Computed values

RbAmO2F2 (space group R-3m), (11-20) surface, 6.3 Å film
functional: GGA-PBEsol
mean NN distance: 2.164 Å
separation of the film's two opposite outermost atomic planes: 4.426 Å
shortest interatomic distance: 1.812 Å

Ag2HgGeS2Te2 (space group Fmm2, No. 42), (110)-oriented surface, 12.0 Å film
functional: GGA-PBEsol
mean NN distance: 2.437 Å
separation of the film's two opposite outermost atomic planes: 12.25 Å
shortest interatomic distance: 2.210 Å